Computed values

crystal	symmetry	system	method	remark	ΔHf [eV atom⁻¹]	expt.
InGaAl2Sb4	P1	P1 order with 58% unlike pairs	r²SCAN+D3(BJ)	doubtful: it includes the strain energy of another functional's geometry	-0.20	-
Ba2AsTaO6	Pmm2	-	SCAN	doubtful: it includes the strain energy of another functional's geometry	-2.77	-
MgSn3O4	P4mm	-	optB88-vdW	-	-1.78	-
Al5Co2MnPtNi	Pm	-	DFT-LDA	doubtful: it includes the strain energy of another functional's geometry	-0.64	-
Au2CuGe3	P-3m1	-	GGA-PBEsol	doubtful: it includes the strain energy of another functional's geometry	0.03	-
CaF2	Pnma	-	GGA-PBEsol	-	-3.90	CaF2 (Fm-3m): formation enthalpy -1225.9 kJ/mol, or -4.2352 eV/atom (298 K)
L12 Pt3In	-	-	GGA-PBE	-	-0.35	-
In2O2Te	I4/mmm	-	PW91	doubtful: it includes the strain energy of another functional's geometry	-0.87	-
tin monoxide	Fm-3m	-	rSCAN	doubtful: it includes the strain energy of another functional's geometry	-0.79	SnO (P4/nmm): formation enthalpy -285.8 kJ/mol, or -1.481 eV/atom (298 K)
CrTiVN3	P3m1	-	GGA-PBEsol	doubtful: this method may have relaxed the cell to another structure than the given one	-1.17	-
PbSi4CGe4	R3m	-	PET-OMat-S (machine-learned potential)	doubtful: it includes the strain energy of another functional's geometry	0.41	-
SnZrSe3	R3m	-	SevenNet-l3i5 (machine-learned potential)	-	-0.84	-
HfZr2CN2	P3m1	-	PET-OMat-S (machine-learned potential)	-	-1.57	-
Cd2BiCl	R3m	-	MACE-MPA-0 (machine-learned potential)	doubtful: it relaxed to a cell whose proportions differ from the given one's by over 8%	-0.29	-
PbGeSe3	Cm	-	PBEsol+D3(BJ)	doubtful: it includes the strain energy of another functional's geometry	-0.16	-
TaSn2S5Se	P3m1	-	r²SCAN+D3(BJ)	-	-0.72	-
Cu2SnTe3	Cc	-	GGA-PBE	-	-0.14	Cu2SnTe3 (phase not stated): formation enthalpy -118.7 kJ/mol (298 K, EMF)
EuOs4Sb12	Im-3	-	GGA-PBE	-	-0.13	-
GeNbCSn	R3m	-	DFT-LDA	-	0.41	-
Pt2Ge	Pnma	-	GGA-PBEsol	doubtful: it includes the strain energy of another functional's geometry	-0.35	-
Ga6AlAs3Sb4	R3m	-	PBE+D3(BJ)	-	-0.17	-
Nb2CSi	Pmmn	-	GGA-PBE	-	-0.38	-
TiCuAl2	Pmn21	-	PET-OMat-S (machine-learned potential)	-	-0.30	-
anatase-type zirconia	-	-	DFT-LDA	doubtful: it includes the strain energy of another functional's geometry	-3.73	ZrO2 (baddeleyite, P21/c): formation enthalpy -258.2 kcal/mol